Tl2BaSnTe4 [I-42d, no. 122] by Boltzmann equation in r²SCAN+rVV10 (remark: without scattering by electrons; metallic, and in good metals electrons carry most of the heat; the lattice part leaves out scattering by electrons, so may be too high) => ratio of κL in the most conductive direction to that in the least conductive at 300 K (Boltzmann transport, r²SCAN) 1.37, lowest principal lattice thermal conductivity at 300 K from the phonon Boltzmann equation with r2SCAN force constants 0.35 W/mK, isotropically averaged lattice contribution to the thermal conductivity at 300 K (vdW-corrected r2SCAN) 0.39 W/mK
Tb4FeCr3O12 [P2/m, no. 10] by Boltzmann equation in r²SCAN+rVV10 (remark: without scattering by spins) => ratio of κL in the most conductive direction to that in the least conductive at 300 K (Boltzmann transport, r²SCAN) 1.65, lowest principal lattice thermal conductivity at 300 K from the phonon Boltzmann equation with r2SCAN force constants 9.11 W/mK, isotropically averaged lattice contribution to the thermal conductivity at 300 K (vdW-corrected r2SCAN) 11.7 W/mK
CsDyS2 [R-3m, no. 166] by Boltzmann equation in r²SCAN+rVV10 => ratio of κL in the most conductive direction to that in the least conductive at 300 K (Boltzmann transport, r²SCAN) 1.55, lowest principal lattice thermal conductivity at 300 K from the phonon Boltzmann equation with r2SCAN force constants 2.95 W/mK, mode-averaged phonon linewidth normalized by frequency at 300 K in r2SCAN with van der Waals corrections 1.7 %, orientation-averaged phonon thermal conductivity at 300 K from r²SCAN Boltzmann transport calculations 4.04 W/mK
Li2ScMgSnSb [P3m1, no. 156] by Boltzmann equation in r²SCAN (remark: without scattering by electrons; metallic, and in good metals electrons carry most of the heat; the lattice part leaves out scattering by electrons, so may be too high) => ratio of κL in the most conductive direction to that in the least conductive at 300 K (Boltzmann transport, r²SCAN) 1.06, lowest principal lattice thermal conductivity at 300 K from the phonon Boltzmann equation with r2SCAN force constants 1.85 W/mK, orientation-averaged phonon thermal conductivity at 300 K from r²SCAN Boltzmann transport calculations 1.92 W/mK, r2SCAN orientationally averaged lattice thermal conductivity κ_lat for 50 nm grains at 300 K 1.3 W/mK
CaMnGe [P4/nmm, no. 129] by Boltzmann equation in r²SCAN (remark: without scattering by electrons or spins) => ratio of κL in the most conductive direction to that in the least conductive at 300 K (Boltzmann transport, r²SCAN) 1.67, lowest principal lattice thermal conductivity at 300 K from the phonon Boltzmann equation with r2SCAN force constants 4.46 W/mK, mean phonon thermal conductivity at 300 K calculated with the r2SCAN functional 6.46 W/mK
MgCo2O4 [P4122, no. 91] by Boltzmann equation in r²SCAN (remark: without scattering by spins) => ratio of κL in the most conductive direction to that in the least conductive at 300 K (Boltzmann transport, r²SCAN) 1.05, lowest principal lattice thermal conductivity at 300 K from the phonon Boltzmann equation with r2SCAN force constants 30.47 W/mK, orientation-averaged phonon thermal conductivity at 300 K from r²SCAN Boltzmann transport calculations 31.02 W/mK
CdZnSbAs [P21/c, no. 14] by Boltzmann equation in r²SCAN (remark: without scattering by electrons) => ratio of κL in the most conductive direction to that in the least conductive at 300 K (Boltzmann transport, r²SCAN) 1.43, lowest principal lattice thermal conductivity at 300 K from the phonon Boltzmann equation with r2SCAN force constants 1.02 W/mK, orientation-averaged phonon thermal conductivity at 300 K from r²SCAN Boltzmann transport calculations 1.29 W/mK
Dy2CdTe4 [Fd-3m, no. 227] by Boltzmann equation in r²SCAN+rVV10 => ratio of κL in the most conductive direction to that in the least conductive at 300 K (Boltzmann transport, r²SCAN) 1.00, lowest principal lattice thermal conductivity at 300 K from the phonon Boltzmann equation with r2SCAN force constants 2.08 W/mK, mode-averaged phonon linewidth normalized by frequency at 300 K in r2SCAN with van der Waals corrections 2.1 %, orientation-averaged phonon thermal conductivity at 300 K from r²SCAN Boltzmann transport calculations 2.08 W/mK